According to DFT-LDA, a 2D form of rhombohedral BiSbSe3 (R3m, #160) (1-layer) has a heat of formation of -0.26 eV/atom. At the PBEsol+D3(BJ) level, monoclinic InGa2N3 (Cm, #8) shows a heat of formation of -0.59 eV/atom. At the SevenNet-0 (machine-learned potential) level, monoclinic TaNbC2 (C2/m, #12) shows a heat of formation of -0.59 eV/atom. At the DFT (PBE) level, monoclinic IrCoSi2 (P21, #4) (remark: doubtful: it includes the strain energy of another functional's geometry) shows a heat of formation of -0.54 eV/atom. At the SevenNet-l3i5 (machine-learned potential) level, monoclinic NbW2Mo2 (Cm, #8) shows a heat of formation of -0.09 eV/atom. According to DFT (PBE), Mg9ZnCd2O12 (C2/m) has a heat of formation of -2.29 eV/atom. According to DFT-LDA, orthorhombic Zr2TiSnN4Cl4 (Fmm2, #42) has a heat of formation of -1.61 eV/atom. According to r²SCAN+D3(BJ), a 2D form of rhombohedral gallium(II) sulfide (R3m, #160) (1-layer) (remark: doubtful: it includes the strain energy of another functional's geometry) has a heat of formation of -0.79 eV/atom.